| compound | symmetry | theory | result |
|---|---|---|---|
| Hf1 Mg1 Zr1 | P4/nmm | r2SCAN | DOS at EF with SOC 0.88 per eV per atom; atomization energy per atom with SOC 4.44 eV/atom |
| Cu1 Fe2 Pd1 Pt4 | P4mm | r2SCAN | DOS at EF with SOC 0.69 per eV per atom |
| Au3 Nb10 Rh1 Ta2 | Pmmm | r2SCAN | DOS at EF with SOC 1.31 per eV per atom |
| Mg1 Nd1 Sn1 | I4/mmm | r2SCAN | DOS at EF with SOC 0.39 per eV per atom |
| Ba2GaSb2 | Ibam | r2SCAN+rVV10 | DOS at EF with SOC 0.38 per eV per atom |
| Al6 Cu5 Pt1 | Immm | r2SCAN | DOS at EF with SOC 0.21 per eV per atom; atomization energy per atom with SOC 4.19 eV/atom |
| Sb2 Ti1 | Pnma | r2SCAN | DOS at EF with SOC 0.23 per eV per atom |
| Y2PdPt5 | Pbam | r2SCAN | DOS at EF with SOC 0.66 per eV per atom |
| Ba8 Bi10 O27 | R-3 | r2SCAN | DOS at EF with SOC 0.07 per eV per atom |
| Al2 Au1 Pt9 | P4/mmm | r2SCAN | DOS at EF with SOC 0.95 per eV per atom |
| Ir2 La5 Pt1 | Cmcm | r2SCAN | DOS at EF with SOC 0.62 per eV per atom; atomization energy per atom with SOC 5.38 eV/atom |
| TiAu2Zn3 | C2/m | r2SCAN | DOS at EF with SOC 0.36 per eV per atom |
| Er1 In3 Te6 Y2 | C2/m | r2SCAN+rVV10 | DOS at EF with SOC 0.014 per eV per atom |
| Ni1 Te1 Y2 | R3m | r2SCAN+rVV10 | DOS at EF with SOC 0.32 per eV per atom |
| 9R-BaIrO3 | R-3m | r2SCAN | DOS at EF with SOC 0.47 per eV per atom |
| Au2 Pt1 Zn7 | P3m1 | r2SCAN | DOS at EF with SOC 0.27 per eV per atom |
| LaAu5Al2 | Immm | r2SCAN | DOS at EF with SOC 0.36 per eV per atom |
| Al2 Cr1 Cu1 Ir2 Ti2 | P-4m2 | r2SCAN | DOS at EF with SOC 0.23 per eV per atom; atomization energy per atom with SOC 5.32 eV/atom |
| UPt4Ge12 | Im-3 | r2SCAN | DOS at EF with SOC 0.43 per eV per atom |
| Au2 La1 | P6/mmm | r2SCAN | DOS at EF with SOC 0.67 per eV per atom |
| In4 Mg7 Sn1 | P-3m1 | r2SCAN | DOS at EF with SOC 0.39 per eV per atom |
| Ag4 Sb3 Se8 | R-3m | r2SCAN+rVV10 | DOS at EF with SOC 0.61 per eV per atom |
| Al4 Au1 Ca2 Ga3 | P-4m2 | r2SCAN | DOS at EF with SOC 0.21 per eV per atom |
| Au6 Ga2 Zn1 | C2/m | r2SCAN | DOS at EF with SOC 0.27 per eV per atom |